Simulation summary

| compound | symmetry | theory | result |
|---|---|---|---|
| orthorhombic ScZr2Co | Pnma | DFT (r2SCAN) | N_3d(EF) of Sc in states/(eV·Sc atom) 0.69; N_4d(EF) of Zr in states/(eV·Zr atom) 0.89; N_3d(EF) of Co in states/(eV·Co atom) 0.48 |
| orthorhombic Mg3Ag5 | Cmmm | DFT (r2SCAN) | N_4d(EF) of Ag in states/(eV·Ag atom) 0.031 |
| tetragonal WIr5Ga4 | P4/mmm | DFT (r2SCAN) | N_5d(EF) of W in states/(eV·W atom) 0.64; N_5d(EF) of Ir in states/(eV·Ir atom) 0.37; N_4s(EF) of Ga in states/(eV·Ga atom) 0.045; N_4p(EF) of Ga in states/(eV·Ga atom) 0.10 |
| tetragonal Ni12Pt3Zn | P4/mmm | DFT (r2SCAN) | N_3d(EF) of Ni in states/(eV·Ni atom) 1.12; N_5d(EF) of Pt in states/(eV·Pt atom) 0.51; N_3d(EF) of Zn in states/(eV·Zn atom) 0.011 |
| tetragonal PdGa8 | I4/mmm | DFT (r2SCAN) | N_4d(EF) of Pd in states/(eV·Pd atom) 0.24; N_4s(EF) of Ga in states/(eV·Ga atom) 0.12; N_4p(EF) of Ga in states/(eV·Ga atom) 0.31 |
| Sr5Ag3 | I4/mcm | DFT (r2SCAN) | N_4d(EF) of Sr in states/(eV·Sr atom) 0.62; N_4d(EF) of Ag in states/(eV·Ag atom) 0.026 |
| trigonal SrCaPt2Zn2 | P-3m1 | DFT (r2SCAN) | N_4d(EF) of Sr in states/(eV·Sr atom) 0.33; N_3d(EF) of Ca in states/(eV·Ca atom) 0.25; N_5d(EF) of Pt in states/(eV·Pt atom) 0.15; N_3d(EF) of Zn in states/(eV·Zn atom) 0.007 |
| rhombohedral SrRu2IrGa4 | R-3m | DFT (r2SCAN) | N_4d(EF) of Sr in states/(eV·Sr atom) 0.24; N_4d(EF) of Ru in states/(eV·Ru atom) 0.99; N_5d(EF) of Ir in states/(eV·Ir atom) 0.59; N_4s(EF) of Ga in states/(eV·Ga atom) 0.019; N_4p(EF) of Ga in states/(eV·Ga atom) 0.20 |
| triclinic BaAg2Zn2 | P-1 | DFT (r2SCAN) | N_5d(EF) of Ba in states/(eV·Ba atom) 0.91; N_4d(EF) of Ag in states/(eV·Ag atom) 0.034; N_3d(EF) of Zn in states/(eV·Zn atom) 0.006 |
| hexagonal Mg6AgAl2 | P-62m | DFT (r2SCAN) | N_4d(EF) of Ag in states/(eV·Ag atom) 0.029; N_3p(EF) of Al in states/(eV·Al atom) 0.65 |
| cubic Pd3Cu3B | Fd-3m | DFT (r2SCAN) | N_4d(EF) of Pd in states/(eV·Pd atom) 0.16; N_3d(EF) of Cu in states/(eV·Cu atom) 0.093; N_2p(EF) of B in states/(eV·B atom) 0.27 |
| orthorhombic Sr10Fe10O27 | Pmm2 | r2SCAN+U | N_4d(EF) of Sr in states/(eV·Sr atom) 0.002; N_3d(EF) of Fe in states/(eV·Fe atom) 0.11; N_2p(EF) of O in states/(eV·O atom) 0.10 |
| orthorhombic IrGe2 | Pnnm | DFT (r2SCAN) | N_5d(EF) of Ir in states/(eV·Ir atom) 0.29; N_4s(EF) of Ge in states/(eV·Ge atom) 0.032; N_4p(EF) of Ge in states/(eV·Ge atom) 0.36 |
| Sc12Cu6Ga | Im-3 | DFT (r2SCAN) | N_3d(EF) of Sc in states/(eV·Sc atom) 0.56; N_3d(EF) of Cu in states/(eV·Cu atom) 0.072; N_4s(EF) of Ga in states/(eV·Ga atom) 0.010; N_4p(EF) of Ga in states/(eV·Ga atom) 0.13 |
| monoclinic ZrMn10Si2 | P21 | DFT (r2SCAN) | N_4d(EF) of Zr in states/(eV·Zr atom) 0.77; N_3d(EF) of Mn in states/(eV·Mn atom) 0.61; N_3p(EF) of Si in states/(eV·Si atom) 0.14 |
| tetragonal SrYBi | I4/mmm | r2SCAN+rVV10 | N_4d(EF) of Sr in states/(eV·Sr atom) 0.41; N_4d(EF) of Y in states/(eV·Y atom) 0.95; N_6s(EF) of Bi in states/(eV·Bi atom) 0.010; N_6p(EF) of Bi in states/(eV·Bi atom) 0.069 |